First-principles data

r2SCAN meta-GGA run on PaSiO4F (C2/m) finished: volume per atom = 14 Å³/atom
r2SCAN meta-GGA run on CsBiMgF₆ (Imma) finished: volume per atom = 18 Å³/atom
r2SCAN meta-GGA run on Mn2O2(CN2) (C2/m) finished: volume per atom = 11 Å³/atom
r2SCAN+rVV10 run on BaGa₂ZrCl₈ (P2/m) finished: volume per atom = 29 Å³/atom
r2SCAN+U run on Ba₂Ag₂CuMgF₁₄ (P1̄) finished: volume per atom = 14 Å³/atom
r2SCAN+rVV10 run on RbLiNbBr₆ (P3̄1c) finished: volume per atom = 33 Å³/atom
r2SCAN meta-GGA run on BaLa₅In₃ (P6̄2m) finished: volume per atom = 34 Å³/atom
r2SCAN+rVV10 run on KCd₄SbP₂ (R3̄m) finished: volume per atom = 26 Å³/atom
r2SCAN meta-GGA run on Mg₂NbCo₅B₂ (P4/mbm) finished: volume per atom = 11 Å³/atom
r2SCAN meta-GGA run on Ag₃MgF₇ (C2/m) finished: volume per atom = 13 Å³/atom
r2SCAN meta-GGA run on YRuGe2 (P21/m) finished: volume per atom = 19 Å³/atom
r2SCAN meta-GGA run on Zr₅Ga₂Sn (I4/mcm) finished: volume per atom = 21 Å³/atom
r2SCAN+rVV10 run on AgIrTe₂ (R3̄m) finished: volume per atom = 27 Å³/atom
r2SCAN meta-GGA run on Ca₃MgAl (Pm3̄m) finished: volume per atom = 31 Å³/atom
r2SCAN+rVV10 run on CaCeCuSe₃ (Cmcm) finished: volume per atom = 24 Å³/atom
r2SCAN+U run on Mn2IrO6 (Pnnm) finished: volume per atom = 10 Å³/atom
r2SCAN meta-GGA run on La₆Mg₂CoIr (I4/m) finished: volume per atom = 33 Å³/atom
r2SCAN meta-GGA run on LaRh₁₂B₆ (R3̄m) finished: volume per atom = 13 Å³/atom
r2SCAN meta-GGA run on Pt₄Si (P4/nmm) finished: volume per atom = 15 Å³/atom
r2SCAN meta-GGA run on HfTi₂Ni₄As₄ (Pm) finished: volume per atom = 15 Å³/atom
r2SCAN meta-GGA run on Ca₂Ag₄Zn₃In (P4̄m2) finished: volume per atom = 21 Å³/atom
r2SCAN+rVV10 run on K4PH (C2/c) finished: volume per atom = 35 Å³/atom
r2SCAN+rVV10 run on Na₃Pm₂AcS₆ (C2/m) finished: volume per atom = 25 Å³/atom
r2SCAN+rVV10 run on Rb₂MgBrCl₃ (Immm) finished: volume per atom = 30 Å³/atom
r2SCAN meta-GGA run on Nb₆AlSn (Pm3̄) finished: volume per atom = 18 Å³/atom
r2SCAN meta-GGA run on CaIr2Zn3 (Cmcm) finished: volume per atom = 18 Å³/atom
r2SCAN+rVV10 run on GaAlCl₄ (Pnna) finished: volume per atom = 26 Å³/atom
r2SCAN meta-GGA run on CaY₄S₇ (Cm) finished: volume per atom = 23 Å³/atom
r2SCAN meta-GGA run on FeZn₆ (Fm3̄m) finished: volume per atom = 14 Å³/atom
r2SCAN meta-GGA run on Y4ScAu5 (P4/mmm) finished: volume per atom = 22 Å³/atom
r2SCAN meta-GGA run on ZrRhCu4 (F-43m) finished: volume per atom = 13 Å³/atom
r2SCAN meta-GGA run on Pt3Si4 (C2/m) finished: volume per atom = 16 Å³/atom